{"compound": "Cu2FeSc8", "space_group": "C2/m", "system": "(110) slab, 4.5 Å slab", "method": "DFT-r2SCAN", "work function φ [eV]": 2.98}
{"compound": "NbRu3", "space_group": "P63/mmc", "system": "(0001) surface, 8.7 Å film", "method": "DFT-HSE06", "remark": "doubtful: the k-mesh, or the interpolation on it, may be too coarse", "work function φ [eV]": 4.43}
{"compound": "AgF12P2", "space_group": "P-1", "system": "ultrathin sheet, 1 ML", "method": "rVV10", "work function φ [eV]": 9.59}
{"compound": "CrCo", "space_group": "Pmma", "system": "(001) surface, 4.3 Å film", "method": "r2SCAN-L", "work function φ [eV]": 4.58}
{"compound": "Nb4W5", "space_group": "I4/mmm", "system": "(100) slab, 19.2 Å slab", "method": "DFT-r2SCAN", "work function φ [eV]": 3.94}
{"compound": "TiMo3", "space_group": "Cmmm", "system": "(010) surface, 9.0 Å film", "method": "HSEsol", "work function φ [eV]": 4.73}
{"compound": "AgSeO3", "system": "neutral Se vacancy in a sheet, 20-atom cell", "method": "DFT-PBEsol", "remark": "doubtful", "work function φ [eV]": 6.24}
{"compound": "IrPd2Sn4", "system": "(10-11) film, about 11 Å thick (on the ordered crystal's own axes), with Ge for the outermost Sn", "method": "DFT (LDA)", "work function φ [eV]": 4.75}
{"compound": "Co3GeHf2", "space_group": "P63/mmc", "system": "(10-10) slab, 8.6 Å slab", "method": "DFT-r2SCAN", "work function φ [eV]": 4.07}
{"compound": "MoPt", "space_group": "P4/mmm", "system": "(101) slab, 6.8 Å slab", "method": "DFT-r2SCAN", "work function φ [eV]": 5.16}
{"compound": "Ag8Pd", "space_group": "I4/mmm", "system": "(100) slab, 8.6 Å slab", "method": "DFT-r2SCAN", "work function φ [eV]": 4.12}
{"compound": "YRu2GeSi", "space_group": "I4mm", "system": "(100) surface, 4.2 Å film", "method": "DFT (LDA)", "work function φ [eV]": 4.67}
{"compound": "As2CaRu2", "space_group": "I4/mmm", "system": "(100) slab, 4.2 Å slab", "method": "MGGAC", "work function φ [eV]": 4.34}
{"compound": "FeTi2", "space_group": "I4/mmm", "system": "(110) slab, 12.5 Å slab", "method": "DFT-HSE06", "work function φ [eV]": 4.19}
{"compound": "Ir2ZnZr", "space_group": "Fm-3m", "system": "(110) slab, 4.4 Å slab", "method": "DFT-r2SCAN", "work function φ [eV]": 4.22}
{"compound": "CoFe3Pt4", "space_group": "P4/mmm", "system": "(110) slab, 3.8 Å slab", "method": "DFT-HSE06", "remark": "doubtful: the cells may be in different spin or electronic states, so their differences needn't come from the stated change", "work function φ [eV]": 4.80}
{"compound": "AsSc2", "space_group": "P4/nmm", "system": "(001) slab, 14.8 Å slab", "method": "DFT-r2SCAN", "work function φ [eV]": 2.51}
{"compound": "IrSiY2", "space_group": "Amm2", "system": "(010) slab, 10.3 Å slab", "method": "DFT-r2SCAN", "work function φ [eV]": 3.68}
{"compound": "AlS2Sn", "space_group": "R-3m", "system": "(11-20) slab, 5.2 Å slab", "method": "HISS", "work function φ [eV]": 5.37}
{"compound": "PtTe5", "space_group": "P2/m", "system": "(100) slab, 20.4 Å slab", "method": "DFT (LDA)", "work function φ [eV]": 4.97}
{"compound": "NiSnSb", "space_group": "R-3m", "system": "(0001) surface, 7.0 Å film", "method": "DFT-HSE06", "work function φ [eV]": 4.41}
{"compound": "Ge2NiRuTi2", "space_group": "Pmn21", "system": "(110) slab, 9.7 Å slab", "method": "optPBE-vdW", "work function φ [eV]": 4.38}
{"compound": "Ca2GeNi2", "space_group": "C2/c", "system": "(010) slab, 11.0 Å slab", "method": "DFT-r2SCAN", "work function φ [eV]": 3.27}
{"compound": "LaP2Pt2Sr", "space_group": "P-3m1", "system": "(11-20) slab, 8.3 Å slab", "method": "DFT-PBEsol", "work function φ [eV]": 3.77}
{"compound": "In3Zn2", "system": "thin film exposing the (100) face, approximately 11 Å thick, with Al on the outermost In sites", "method": "DFT-PBEsol", "work function φ [eV]": 4.34}
{"compound": "Ba5Mg4Ga", "space_group": "P4/mmm", "system": "(110) surface, 8.8 Å film", "method": "DFT-r2SCAN", "work function φ [eV]": 2.54}
{"compound": "GeMoPt2Si2", "system": "thin film exposing the (010) face, around 9 Å in thickness, indices relative to the ordered structure's axes, outermost Si exchanged for Ni", "method": "optB88-vdW", "work function φ [eV]": 4.85}
{"compound": "GeSc5Te5", "space_group": "C2/m", "system": "(100) slab, 12.1 Å slab", "method": "HISS", "work function φ [eV]": 3.83}
{"compound": "CaZn3Ge2", "space_group": "C2/m", "system": "(100) surface, 21.5 Å film", "method": "vdW-DF2", "work function φ [eV]": 3.89}
{"compound": "GeIrMg", "space_group": "P4/nmm", "system": "(100) slab, 12.2 Å slab", "method": "DFT-PBEsol", "remark": "doubtful: the k-mesh, or the interpolation on it, may be too coarse", "work function φ [eV]": 4.33}
{"compound": "HfZn8", "space_group": "I4/mmm", "system": "(110) slab, 11.7 Å slab", "method": "DFT-r2SCAN", "work function φ [eV]": 4.34}
{"compound": "Cr4VW3", "space_group": "P4/mmm", "system": "(110) slab, 10.5 Å slab", "method": "BEEF-vdW", "work function φ [eV]": 4.93}